DFT results

Compound, Space group, System, Method, Result
Cu4 P3 Se4, P1̄, "As_{P} center (site 2 of 3), 1 out of 12", r2SCAN, a 6.471 Å; cell parameter along the b axis 7.103 Å; lattice parameter c 10.61 Å; ⟨d⟩ from the doped site to its 4 NNs 2.343 Å; per-atom volume change ΔV/V0 0.885 %
MgZr2Sn, I4/mmm, -, PBEsol, elastic constant C13 71.65 GPa; elastic constant C33 137.4 GPa; elastic constant C44 81.88 GPa; Poisson's ratio (Voigt–Reuss–Hill average) 0.272; longitudinal sound velocity vl (polycrystalline) 5.039 km s⁻¹; isotropic aggregate VS 2.821 km s⁻¹